First-principles data

We ran TASK on r2SCAN+rVV10 geometries on a Pca2_1 Hf0.5Zr0.5O2(111) ferroelectric capacitor with Pt(111) electrodes under short-circuit boundary conditions (6 cation planes thick, ordered alloy, fcc Pt strained to fit the film, abrupt single-domain model, polarization counted from cubic fluorite, with 1 O added for each outermost cation at its top interface, polarized away from the top interface) (remark: not checked against measurements; an electrode reconstructed; an electrode reconstructed in the reference capacitor) and found that its Φn(top interface) − Φn(stoichiometric top interface) is 0.75 eV.
We ran optB88-vdW//rev-vdW-DF2 on the reaction CH3CH(CH3)NCCH3* → CH3CH(CH2)NCCH3* + H* on Co/Si-terminated CoSi2(110) (remark: the same calculation in rev-vdW-DF2 missed its lab check) and found that its Ea from the adsorbed reactant is 0.96 eV.